LAK on r2SCAN geometries run on amorphous InGaZnO4 of low density (5.53 g/cm³), O atom (bonded to 2 Ga and 1 Zn; 3.97 Å from the defect) at an O vacancy (charge +2; the missing O was bonded to 2 In and 1 Ga; nearest metals In at 2.2 Å, Ga at 2.3 Å, In at 2.4 Å, In at 3.3 Å and Ga at 3.6 Å) (remark: such values missed their lab check; a learned potential made the glass) finished: quadrupole coupling C_Q of ¹⁷O = 5.46 MHz